Calculated properties

r2SCAN meta-GGA gives Ga5AlSb2As4 (space group P1) a heat of formation of -0.4 eV/atom.

DFT (PBE) predicts that HfN2Zr (space group Pmma, No. 51) has a heat of formation of -1.7 eV/atom.

MACE-MPA-0 (machine-learned potential) gives AlCdInO4 (space group Imma, No. 74) a heat of formation of -2.1 eV/atom.

DFT-LDA gives Al2As5In3 (space group Imm2, No. 44) (remark: doubtful: it includes the strain energy of another functional's geometry) a heat of formation of -0.3 eV/atom.

DFT (PBEsol) predicts that BaO5PbS (space group Cm, No. 8) (remark: doubtful: it includes the strain energy of another functional's geometry) has a heat of formation of -2.0 eV/atom.

DFT (PBE) predicts that CoNiRu2 (space group Pmmm, No. 47) (remark: doubtful: it includes the strain energy of another functional's geometry) has a heat of formation of 0.2 eV/atom.

SevenNet-0 (machine-learned potential) gives ClH2NaO (space group Cmcm, No. 63) a heat of formation of -1.4 eV/atom.

DFT (PBEsol) predicts that AlAs3Ga4P2 (space group Cm, No. 8) has a heat of formation of -0.4 eV/atom.

DFT (PBEsol) predicts that Ge2Ni2PdPtSi2 (space group Pm, No. 6) has a heat of formation of -0.5 eV/atom.

optB88-vdW predicts that HfSe4Ta (space group C2/m, No. 12) (remark: doubtful: it includes the strain energy of another functional's geometry) has a heat of formation of -1.1 eV/atom.

MACE-MPA-0 (machine-learned potential) predicts that In4AlP3As2 (space group Cm) has a heat of formation of -0.3 eV/atom.

DFT (PBE) gives Hf3P2Se2S (space group Amm2) a heat of formation of -1.0 eV/atom.

DFT (PBEsol) gives CdMg2S2Se2Zn (space group Cmm2, No. 35) a heat of formation of -1.0 eV/atom.

r2SCAN meta-GGA gives HfO8TiW2 (space group Pmmm, No. 47) a heat of formation of -2.7 eV/atom.

PET-OMAD-S+D3(BJ) (machine-learned potential) gives Cl2NbS2 (space group C2/m, No. 12) a heat of formation of -1.2 eV/atom.

PET-MAD-S 1.6 (machine-learned potential) gives an ultrathin sheet of Pt4Se7Te (space group Cm, No. 8) (1L) (remark: doubtful: it includes the strain energy of another functional's geometry) a heat of formation of -0.4 eV/atom.

PET-OMAD-S (machine-learned potential) predicts that SrAg5 (space group P6/mmm) has a heat of formation of -0.2 eV/atom.

revPBE+D3(BJ) gives CIn2O (space group P3m1, No. 156) (remark: doubtful: it includes the strain energy of another functional's geometry) a heat of formation of -0.1 eV/atom.

DFT (PBE) gives CaINiP (space group R3m, No. 160) (remark: doubtful: it includes the strain energy of another functional's geometry) a heat of formation of -0.8 eV/atom.

RPBE predicts that Hf2O8SiSn (space group P-1, No. 2) (remark: doubtful: it includes the strain energy of another functional's geometry) has a heat of formation of -2.5 eV/atom.

DFT (PBEsol) predicts that C2Ge5Si3 (space group Cm, No. 8) (remark: doubtful: it includes the strain energy of another functional's geometry) has a heat of formation of 0.3 eV/atom.

rev-vdW-DF2 predicts that CdGeHf2Cl12 (space group R-3m) has a heat of formation of -1.6 eV/atom.

DFT (PBEsol) predicts that BiS2 (space group C2/m) (remark: doubtful: it includes the strain energy of another functional's geometry) has a heat of formation of -0.3 eV/atom.

DFT (PBEsol) gives Cd2S3Se2Zn3 (space group R3m, No. 160) a heat of formation of -0.7 eV/atom.

SevenNet-0 (machine-learned potential) predicts that GeHfO8Si2 (space group P-1, No. 2) has a heat of formation of -2.5 eV/atom.

PET-MAD-S 1.6+D3(BJ) (machine-learned potential) gives AlAs2Ga4P3 (space group Imm2, No. 44) a heat of formation of -0.5 eV/atom.

vdW-DF-C09 gives YSi2TaO8 (space group I-4) (remark: doubtful: it includes the strain energy of another functional's geometry) a heat of formation of -3.2 eV/atom.

DFT (PBEsol) gives C2SiZr (space group P63mc, No. 186) a heat of formation of 0.0 eV/atom.

SCAN predicts that Br2NbS2 (space group C2/m, No. 12) (remark: doubtful: it includes the strain energy of another functional's geometry) has a heat of formation of -1.0 eV/atom.

DFT (PBE) predicts that ScGaAl2N4 (space group P4mm) has a heat of formation of -1.0 eV/atom.

PBE+D3 gives lanthanum indate (LaInO3) (space group R-3c, No. 167) (remark: doubtful: it includes the strain energy of another functional's geometry) a heat of formation of -2.5 eV/atom.

PET-OMat-S (machine-learned potential) gives AlCrS4Zn (space group Imma, No. 74) a heat of formation of -0.9 eV/atom.